CuGaF₆ (C2/m) | r2SCAN+rVV10 | CBM effective mass: 16.00 m_e
LiLaZr₂N₄ (Cmcm) | r2SCAN | CBM effective mass: 0.42 m_e
K₂LiPS₄ (Fddd) | r2SCAN+rVV10 | CBM effective mass: 1.60 m_e
Ca₃AlP₃ (P2₁/c) | r2SCAN | CBM effective mass: 0.65 m_e
YIrH6 (R-3m) | r2SCAN | CBM effective mass: 0.71 m_e
Rb₂MgMnCl₆ (R-3m) | r2SCAN+U+rVV10 | CBM effective mass: 10.00 m_e
K₂MnGeTe₄ (I-42m) | r2SCAN+rVV10 | CBM effective mass: 0.39 m_e
TlTaS₃ (Pnma) | r2SCAN | CBM effective mass: 0.89 m_e
PbAc₂Br₈ (C2/m) | r2SCAN+rVV10 | CBM effective mass: 1.40 m_e
AgInO(SO₄) (C2/c) | r2SCAN | CBM effective mass: 0.42 m_e
trigonal kalsilite (KAlSiO₄) | r2SCAN | CBM effective mass: 0.51 m_e
RbAgMoCl6 (P312) | r2SCAN+U+rVV10 | CBM effective mass: 1.50 m_e